DFT results

Crystal	Space group	Case	Theory	Computed band gap [eV]
ordered Hg₀.₇₅Zn₀.₂₅S	-	(010) thin film, about 8 Å thick, orientation given in the ordered crystal's axes, with tellurium in place of the outermost sulfur	HSE	1.68
Ta2WMo3N4	P4mm	(110) surface, 4.2 Å film	BEEF-vdW	0.00
Pb₃S₂Te	C2/c	(010) slab, 19.5 Å thick film	LAK	0.78
SrPtPdO₆	P312	(112̄0) slab, 5.2 Å thick film	PBEsol+DMFT	1.55